{"compound": "Zr2NbIr2", "space_group": "Immm, orthorhombic", "method": "PBEsol+DMFT", "largest lasting moment of a d shell in the paramagnet [μB]": 0.107, "largest instantaneous moment of a d shell [μB]": 1.706, "mass enhancement of the quasiparticles": 1.024}